First-principles data

With Stillinger-Weber (force field), we obtain for zinc-blende ZnS (space group F-43m) a total energy with respect to the P63mc structure (form 1) of -0.02 meV atom⁻¹. With PET-MAD-S 1.6 (machine-learned potential), we obtain for 3C-SiC (space group F-43m, no. 216) a total energy with respect to the P63mc structure (form 1) of -4.05 meV atom⁻¹.